Computed values

LAK on r²SCAN geometries gives an O atom (bonded to 2 In and 2 Zn; 3.88 Å from the defect) at an O vacancy holding one H (charge +1; as H on metal; the missing O was bonded to 1 In and 2 Zn; nearest metals Zn at 1.9 Å, In at 2.1 Å, Zn at 2.4 Å, Zn at 3.0 Å and Zn at 3.0 Å) in amorphous multicomponent oxide with In, Ga and Zn cations in a mole ratio of 1:3:6 (remark: such values missed their lab check; a learned potential made the glass; the sign means little, as η is near 1) a quadrupole coupling C_Q of ¹⁷O of 2.05 MHz.
RPBE//rev-vdW-DF2 predicts that the surface reaction CH3NH2_ads → CH3_ads + NH2_ads over Mo(321) has an activation barrier from the adsorbed reactant of 1.27 eV and an energy of the transition state relative to the gas-phase reactant of 0.48 eV.
LDA predicts that polar Pca2₁ orthorhombic Hf0.5Zr0.5O2 (coherently strained (111) film, 0% biaxial, disorder represented by one Hf16Zr16O64 quasirandom cell, single ferroelectric domain, 1-axis long, 3-axis parallel to the fluorite-referenced polarization) (remark: not checked against measurements) has a piezoelectric constant d33,f of a clamped film (along its normal) of -1.77 pm/V.
PBE0-D3(BJ) gives gaseous Hf(NMe2)3(StBu) a shortest Hf-N distance (centre to ligand) of 2.019 Å, a longest Hf-N distance (centre to ligand) of 2.036 Å, a Hf-S distance (centre to ligand) of 2.453 Å, an intrinsic atomic orbital charge on the central Hf of 1.28 e and a Bader charge on the central Hf of 2.38 e.
transition-state theory on rev-vdW-DF2//r²SCAN+rVV10 predicts that the reaction O-H* + Hf(MeCp)2Me2 → O-Hf(MeCp)2Me* + CH4 (Hf(MeCp)2Me2 = dimethylbis(methylcyclopentadienyl)hafnium) at a full inhibitor layer of bis(dimethylamino)dimethylsilane (bound by SiMe2(NMe2)2 + H* → SiC4H12N* + C2H7N; 1.7 per nm²) on amorphous HfO2 with 6.7×10¹⁴ OH/cm² (supercell area 1.19 nm², p_gas = 10 Pa) (remark: not checked against measurements; crowded by its periodic images; one patch of a glass that a learned potential made; with estimated vibrations) has a log10 of the net rate per site in s⁻¹, ignoring competing reactions (150 °C) of -19.0, a log10 of the net rate per site in s⁻¹, ignoring competing reactions (250 °C) of -16.0 and a log10 of the net rate per site in s⁻¹, ignoring competing reactions (350 °C) of -13.9.
PBEsol on r²SCAN geometries gives 1/2[1-11](110) slip in RuGa (#221) (remark: not checked against measurements) a unstable stacking fault energy (relaxed only along the normal) of 832 mJ/m² and a fault energy after the whole slip (relaxed only along the normal) of 636 mJ/m².
PBEsol on r²SCAN+rVV10 geometries gives the bare Al(111) surface a work function of 4.10 eV.
r2SCAN predicts that an extra Ge atom in hydrogenated amorphous silicon nitride (SiN:H) with 20% H (Fermi level at mid-gap) (remark: not checked against measurements; the glass is a bond-switching model; no lower charge was tried; the guest binds to a flaw of the glass in some cells) has a most stable charge state of 0.00 e.
PBE0-D3(BJ)//ωB97X-D3(BJ) predicts that gaseous GeH3F (name: fluorogermane) (remark: not checked against measurements) has an adiabatic ionization energy (the cation is rearranged) of 10.07 eV.
HSE06 (relaxed in HSE06) predicts that N_O in amorphous In-Ga-Zn-O (In:Ga:Zn = 1:4:1) (O site, pre-defect bonds 1.81/1.87 Å to Ga and 1.94 Å to Zn, EF = EC, vs. ½N2 and ½O2) (remark: a learned potential made the glass; not checked against measurements, and a related check on crystals missed; one site in one model) has a formation energy (charge +1) of 5.93 eV, a formation energy (charge 0) of 4.70 eV and a formation energy (charge -1) of 3.60 eV.
r2SCAN gives an O atom (bonded to 2 Ga and 1 Zn; 1.90 Å from the defect) at interstitial H (charge +1; as a hydroxyl; nearest metals Ga at 2.5 Å, Zn at 2.6 Å, Zn at 2.6 Å, Ga at 2.7 Å and In at 2.7 Å) in amorphous multicomponent oxide with In, Ga and Zn cations in a mole ratio of 1:1:2 (remark: not checked against measurements; a learned potential made the glass; without the cell's charged background, about 0.2 eV higher per unit of positive charge; with the core hole its sign may differ) an initial-state O 1s binding-energy shift (relative to its element's mean in the defect-free film) of 0.23 eV and an initial-state O 1s binding-energy shift (relative to the same atom without the defect) of 0.28 eV.
DD-PBE0 predicts that self-trapped holes (a peroxide at charge +2) in amorphous InGaZnO4 (on atoms within a few Å of an O site at the top of the valence band, originally bonded to Ga at 1.79 Å, Zn at 1.90 Å, Zn at 2.05 Å) (remark: a learned potential made the glass; not checked against measurements, and a related check on crystals missed; one site in one model) has a transition level below conduction band (+2/0) of 2.01 eV and a transition level above valence band (+2/0) of 1.32 eV.
r²SCAN+SOC + Boltzmann transport with a constant mean free path gives K2SrIn7 (#63) (r2SCAN-relaxed structure, a < b < c) (remark: not checked against measurements) a transverse orbital magnetoresistance Δρ/ρ (averaged over three axes, with field times mean free path at 100 T nm) of 4.5 %, a transverse orbital magnetoresistance Δρ/ρ (averaged over three axes, with field times mean free path at 1000 T nm) of 93 %, a longitudinal orbital magnetoresistance Δρ/ρ (averaged over three axes, with field times mean free path at 100 T nm) of 1.3 % and a longitudinal orbital magnetoresistance Δρ/ρ (averaged over three axes, with field times mean free path at 1000 T nm) of 14 %.
CCSD(T)//ωB97X-D3(BJ) gives gaseous FeCl (name: iron monochloride) (remark: not checked against measurements; a ground state's spin is unsure) a vertical ionization energy of 8.16 eV, an adiabatic ionization energy of 8.01 eV, a vertical electron affinity of 1.60 eV and an adiabatic electron affinity of 1.64 eV.
LC-ωPBE-D3(BJ)/SMD//B3LYP-D4 gives wet-chemical oxidation of the Ge-H bond in GeH3-H with an aqueous H2O2 solution (microsolvated by 3 additional waters, 1 mol/L etchant, concerted oxidation) (remark: this method missed its lab check) a Gibbs energy of the reactant complex relative to the separated reactants (25 °C) of 26.8 kJ/mol, a Gibbs energy of the transition state relative to the separated reactants (Ge-O forms, H-O forms, Ge-H breaks, O-O breaks and 4 H transfers, 25 °C) of 194.5 kJ/mol and a Gibbs energy of the product complex relative to the separated reactants (25 °C) of -342.9 kJ/mol.
PBEsol gives Co65Al35 with an amorphous structure (melt-quenched, begun with parallel moments) (remark: one sample is partly crystalline; a learned potential made the glass) a mean size of an atom's magnetic moment of 0.63 μB and a largest size of an atom's magnetic moment of 1.52 μB.